Simulation summary

1. Mg7Ga(0001) slab in P-6m2: DFT-r2SCAN (remark: on the first side of (0001), next to Mg) barrier to splitting gaseous H2 in r2SCAN 0.836 eV, barrier to splitting adsorbed H2 in r2SCAN 0.91 eV, transition-state energy for splitting H2 in r2SCAN 0.84 eV, energy of H2's fragments side by side in r2SCAN -0.35 eV
2. CuZn2InSe4(102) slab in I-42m: DFT-r2SCAN (remark: on (102), next to In and Se) barrier to splitting gaseous H2 in r2SCAN 0.88 eV, energy of H2's fragments side by side in r2SCAN 0.27 eV, transition-state energy for splitting H2 in r2SCAN 0.88 eV
3. BaAgTl3(112) slab in I4mm: DFT-r2SCAN (remark: on the Tl side of (112), next to Ba and Tl) barrier to splitting gaseous H2 in r2SCAN 0.796 eV
4. Y3GaO(100) slab in Pnma: the study of a molecule's splitting in DFT (r2SCAN, on a path from the gas that only a learned potential relaxed) (remark: on (100)) barrier to splitting gaseous H2 in r2SCAN 0 eV